Simulation summary

When interstitial C near the interface of SiO2 on 4H-SiC(11-20) (4.7 Å into the amorphous SiO2 from interface 1, bonded to 2 O + 1 Si at charge +2, bonded to 1 O + 2 Si at charge -2) is calculated with DFT-r2SCAN (remark: one site in one model; includes a wider rearrangement of the stack; not converged with the cell's size; the same calculation in HSE06 missed its lab check), the U_eff (q = -1) is 0.98 eV.
When Ru(EtCp)2 adsorbed on bare monoclinic WO3(001) (molecular adsorption, coverage 0.92 nm⁻²) is calculated with RPBE-D3//r²SCAN+rVV10 (remark: not checked against measurements; the gap nearly closes, so it's sensitive to the cell and method), the adsorbate binding energy E_b (more negative = stronger binding) is -1.38 eV.